| Formula | Space group | Case | Method | Result |
|---|---|---|---|---|
| AlB2-type CrB2(10-10) surface | - | terminated by a half layer of Cr over B | DFT-r2SCAN | outward displacement of the outermost Cr atoms relative to the slab centre -0.34 Å |
| orthorhombic Ni2SrSi2(112) surface | Cmcm, orthorhombic | terminated by Si over Sr | DFT-r2SCAN | outward displacement of the outermost Si atoms relative to the slab centre -0.12 Å |
| monoclinic Sr5BaO6(111) surface | C2/m, monoclinic | terminated by Sr2O2 over BaSrO2 | DFT-r2SCAN | outward displacement of the outermost O atoms relative to the slab centre -0.18 Å; outward displacement of the outermost Sr atoms relative to the slab centre -0.14 Å |
| orthorhombic Pt2Mo(001) surface | Immm, orthorhombic | terminated by Pt over Mo | DFT-r2SCAN | outward displacement of the outermost Pt atoms relative to the slab centre -0.07 Å |
| monoclinic SnSbBS4(001) surface | P21, monoclinic | terminated by SbS over BS | r²SCAN+rVV10 | outward displacement of the outermost Sb atoms relative to the slab centre -0.01 Å; outward displacement of the outermost S atoms relative to the slab centre 0.02 Å |
| rhombohedral SnZnLa2O6(10-14) surface | R-3, rhombohedral | terminated by 2 O over La2ZnSnO2 | DFT-r2SCAN | outward displacement of the outermost O atoms relative to the slab centre -0.19 Å |
| triclinic UH12C8O6(111) surface | P-1, triclinic | terminated by O (out of CO) over H, C, O, H, HCO, C (out of CO) and H | r²SCAN+rVV10 | outward displacement of the outermost O atoms relative to the slab centre 0.08 Å |
| orthorhombic Zn3SrBa(010) surface | Cmcm, orthorhombic | terminated by Ba over Zn | r²SCAN+rVV10 | outward displacement of the outermost Ba atoms relative to the slab centre 0.05 Å |